r2SCAN meta-GGA gives BiO6RuSr2 (C2/m) an electron effective mass m_n* (density of states) of 0.68 m_0, a CB effective density of states at 300 K of 1.4e+19 cm^-3, an energy offset of the next same-spin conduction band of 0.13 eV, an effective mass of a hole (m*_h) of 0.54 m_0, a density of states effective mass of holes of 0.65 m_0 and a valence-band effective DOS at 300 K of 1.3e+19 cm^-3. r2SCAN meta-GGA gives Cu3ScSe3 (R-3) an electron effective mass m_n* (density of states) of 3.7 m_0, a CB effective density of states at 300 K of 1.8e+20 cm^-3, a gap to the next-higher conduction band of 0.06 eV, an effective mass of a hole (m*_h) of 0.52 m_0, a density of states effective mass of holes of 1.1 m_0 and a valence-band effective DOS at 300 K of 2.7e+19 cm^-3. r2SCAN meta-GGA gives Na3Ga2RhO6 (C2/m) an electron effective mass m_n* (density of states) of 7.3 m_0, a CB effective density of states at 300 K of 4.9e+20 cm^-3, a gap to the next-higher conduction band of 0.13 eV, an effective mass of a hole (m*_h) of 6.3 m_0, a density of states effective mass of holes of 13 m_0 and a valence-band effective DOS at 300 K of 1.2e+21 cm^-3. r2SCAN+rVV10 gives CdHfK2Se4 (P2/m) an electron effective mass m_n* (density of states) of 1.7 m_0, a CB effective density of states at 300 K of 5.4e+19 cm^-3, a gap to the next-higher conduction band of 0.77 eV, an effective mass of a hole (m*_h) of 0.57 m_0, a density of states effective mass of holes of 0.96 m_0 and a valence-band effective DOS at 300 K of 2.4e+19 cm^-3. r2SCAN+rVV10 gives C5H6AgClN2O4 (P-1) an electron effective mass m_n* (density of states) of 5.6 m_0, a CB effective density of states at 300 K of 3.3e+20 cm^-3, a gap to the next-higher conduction band of 0.17 eV, an effective mass of a hole (m*_h) of 4.0 m_0, a density of states effective mass of holes of 7.1 m_0 and a valence-band effective DOS at 300 K of 4.7e+20 cm^-3. r2SCAN+U predicts that MoO6Y3 (R-3) has an electron effective mass m_n* (density of states) of 0.53 m_0, a CB effective density of states at 300 K of 9.6e+18 cm^-3, an energy offset of the next same-spin conduction band of 0.15 eV, a density of states effective mass of holes of 16 m_0, a valence-band effective DOS at 300 K of 1.6e+21 cm^-3 and a separation of the two highest valence bands in the VBM spin channel of 0.12 eV. r2SCAN+rVV10 predicts that CsK2TeF (P4/mmm) has an electron effective mass m_n* (density of states) of 0.34 m_0, a CB effective density of states at 300 K of 4.9e+18 cm^-3, a gap to the next-higher conduction band of 0.31 eV, an effective mass of a hole (m*_h) of 1.1 m_0, a density of states effective mass of holes of 2.5 m_0 and a valence-band effective DOS at 300 K of 9.7e+19 cm^-3. r2SCAN meta-GGA gives AcBLi2S4 (I-42m) an electron effective mass m_n* (density of states) of 0.45 m_0, a CB effective density of states at 300 K of 7.7e+18 cm^-3, a gap to the next-higher conduction band of 2.17 eV, an effective mass of a hole (m*_h) of 0.84 m_0, a density of states effective mass of holes of 0.83 m_0 and a valence-band effective DOS at 300 K of 1.9e+19 cm^-3. r2SCAN meta-GGA predicts that CrMnN4Sr2 (Pmmn) has an electron effective mass m_n* (density of states) of 2.4 m_0, a CB effective density of states at 300 K of 9.3e+19 cm^-3, an energy offset of the next same-spin conduction band of 0.18 eV, an effective mass of a hole (m*_h) of 1.7 m_0, a density of states effective mass of holes of 2.9 m_0 and a valence-band effective DOS at 300 K of 1.3e+20 cm^-3. r2SCAN+rVV10 gives C15H13ClN4O (P-1) an electron effective mass m_n* (density of states) of 13 m_0, a CB effective density of states at 300 K of 1.2e+21 cm^-3, a gap to the next-higher conduction band of 0.12 eV, an effective mass of a hole (m*_h) of 6.5 m_0, a density of states effective mass of holes of 8.7 m_0 and a valence-band effective DOS at 300 K of 6.4e+20 cm^-3. r2SCAN meta-GGA gives P2S6Zr (P42/m) an electron effective mass m_n* (density of states) of 0.87 m_0, a CB effective density of states at 300 K of 2e+19 cm^-3, a gap to the next-higher conduction band of 0.48 eV, an effective mass of a hole (m*_h) of 0.97 m_0, a density of states effective mass of holes of 3.3 m_0 and a valence-band effective DOS at 300 K of 1.5e+20 cm^-3. r2SCAN meta-GGA predicts that Li2O4PdRb2 (C2/m) has an electron effective mass m_n* (density of states) of 6.9 m_0, a CB effective density of states at 300 K of 4.5e+20 cm^-3, a gap to the next-higher conduction band of 1.09 eV, an effective mass of a hole (m*_h) of 5.6 m_0, a density of states effective mass of holes of 9.4 m_0 and a valence-band effective DOS at 300 K of 7.2e+20 cm^-3.